DFT results

hexagonal Y2O3 (space group P6/mmm), starting from the P321 structure; SevenNet-0 (machine-learned potential); relative energy E_rel (reference: P-3m1 structure): 168.3 meV atom⁻¹
rock-salt NbC, P = 1.5 GPa; WC; mean density of states in a window of roughly ±0.2 eV centred on E_F: 0.359 states/eV per atom; Fermi-surface average of v_F: 8.220 10⁵ m/s
CaPbF4 (space group P4/mmm); DFT-PBE (remark: doubtful); effective mass of electrons: 0.87 m_0
La2NiTiO6 (space group P4/mmm); CHGNet 0.3.0 (machine-learned potential); lowest q = 0 optical phonon frequency ν_opt (minus sign if imaginary): -27.42 cm⁻¹
rhombohedral SnGaAu4 (space group R3); revPBE+D3(BJ); calculated E_g: 0.00 eV
monoclinic Si8C5Ge3 (space group Pm), P = 10 GPa; DFT-r2SCAN; V/N: 12.6 Å³/atom
trigonal ordered GaTe0.5Se0.25S0.25 (space group P3m1); PBEsol+D3(BJ); V/N: 25.0 Å³/atom
Pb4SSe2Te (space group Pmmm); DFT (LDA); lowest q = 0 optical phonon frequency ν_opt (minus sign if imaginary): -52.84 cm⁻¹
trigonal AlGaNP (space group P3m1), P = 3 GPa; DFT-PBEsol; V/N: 15.1 Å³/atom
tetragonal Ge3HfSn2O9 (space group P4mm); DFT-r2SCAN; effective mass of electrons: 0.49 m_0
antifluorite Rb2S, P = 3 GPa; PBE+D3(BJ) (remark: without LO-TO splitting); highest Γ-point phonon frequency: 188 cm⁻¹
VMoN2 (space group P3m1), P3m1 order with 12% unlike pairs; DFT-PBEsol; mean density of states in a window of roughly ±0.4 eV centred on E_F: 0.399 states/eV per atom